AgHgGa2O4 in #187 / WC (remark: doubtful: it includes the strain energy of another functional's geometry) / enthalpy of formation: -1.30 eV atom⁻¹
TaIr3 in #194 / r²SCAN / enthalpy of formation: -0.73 eV atom⁻¹
TaNbGa in #107 / OFR2 / enthalpy of formation: -0.18 eV atom⁻¹
NiCo3Al2 in #123 / GGA-PBEsol / enthalpy of formation: -0.33 eV atom⁻¹
Mg4NiPdAl2 in P-6m2, 3 + 3 superlattice / MACE-MPA-0 (machine-learned potential) / enthalpy of formation: -0.35 eV atom⁻¹
Y2Ni2Au in #65 / PET-OMat-S (machine-learned potential) / enthalpy of formation: -0.63 eV atom⁻¹
niobium disulfide in #166 / RPA@r²SCAN / enthalpy of formation: -1.18 eV atom⁻¹; vs measured: NbS2 (phase not stated): formation enthalpy = -356 kJ/mol, or -1.23 eV/atom (298.15 K)
CaCoAuSiGe in #44, 1 + 1 superlattice / GGA-PBEsol / enthalpy of formation: -0.45 eV atom⁻¹
HgRu2P in #63 / PET-OMat-S (machine-learned potential) / enthalpy of formation: -0.14 eV atom⁻¹
TiHfCN in #12 / PET-OMAD-S (machine-learned potential) / enthalpy of formation: -1.49 eV atom⁻¹
Ba2H2O2BrCl in #156, 2 + 2 superlattice / MACE-MPA-0 (machine-learned potential) / enthalpy of formation: -2.22 eV atom⁻¹
Bi4Te2S in #166 / HSE06+D3(BJ) / enthalpy of formation: -0.25 eV atom⁻¹
ZrSi2-type hafnium digermanide / GGA-PBEsol / enthalpy of formation: -0.57 eV atom⁻¹
VCoSiGe in #11, 2 + 2 superlattice / GAM / enthalpy of formation: -0.50 eV atom⁻¹
Ca4CdSn2 in #166 / OFR2 (remark: doubtful: it includes the strain energy of another functional's geometry) / enthalpy of formation: -0.61 eV atom⁻¹
La2AgPb in #225 / OFR2 (remark: doubtful: it includes the strain energy of another functional's geometry) / enthalpy of formation: -0.49 eV atom⁻¹
ordered In0.5Ga0.5As0.25P0.25Sb0.5 in #3, 1 + 1 superlattice / SevenNet-0 (machine-learned potential) / enthalpy of formation: -0.17 eV atom⁻¹
U2BiSbTe2 in P-4m2, 1 + 1 superlattice / MACE-MPA-0 (machine-learned potential) / enthalpy of formation: -0.48 eV atom⁻¹
MgAlY6C2 in #123, 2 + 2 superlattice / r²SCAN+D3(BJ)-ATM / enthalpy of formation: -0.46 eV atom⁻¹
NbSe in P-6m2 / RPA@r²SCAN / enthalpy of formation: -0.72 eV atom⁻¹
ordered Hf0.5Ti0.5Fe2Al in #123, 1 + 1 superlattice / r²SCAN / enthalpy of formation: -0.22 eV atom⁻¹
Y8ON in #5, 1 + 1 superlattice / SevenNet-0 (machine-learned potential) / enthalpy of formation: -0.88 eV atom⁻¹
LaNiSnSi in #63 / OFR2 (remark: doubtful: it includes the strain energy of another functional's geometry) / enthalpy of formation: -0.78 eV atom⁻¹
TiTaCN in #12 / PET-OMAD-S (machine-learned potential) / enthalpy of formation: -1.26 eV atom⁻¹
ordered Ba0.5Sr0.5InSnH in #6, 1 + 1 superlattice / r²SCAN / enthalpy of formation: -0.54 eV atom⁻¹
HfTi6In in #187 / WC (remark: doubtful: it includes the strain energy of another functional's geometry) / enthalpy of formation: -0.01 eV atom⁻¹
SnSiC in I-4m2 / r²SCAN / enthalpy of formation: 0.63 eV atom⁻¹
Sc2Rh4Ni2BC in #123, 1 + 1 superlattice / MS2 (remark: doubtful: it includes the strain energy of another functional's geometry) / enthalpy of formation: -0.49 eV atom⁻¹
Mg2LaSmCu4 in #187, 1 + 1 superlattice / r²SCAN (remark: doubtful: it includes the strain energy of another functional's geometry) / enthalpy of formation: -0.11 eV atom⁻¹
Au2Zn3Cu3 in Pmmm, 1 + 1 superlattice / PET-OMat-S (machine-learned potential) / enthalpy of formation: -0.14 eV atom⁻¹
Rb2HfF4Br2 in #12 / PET-MAD-S 1.6+D3(BJ) (machine-learned potential) / enthalpy of formation: -3.18 eV atom⁻¹
silver indium telluride in #31 / GGA-PBEsol / enthalpy of formation: -0.17 eV atom⁻¹; vs measured: AgInTe2 (I-42d): formation enthalpy = -123 kJ/mol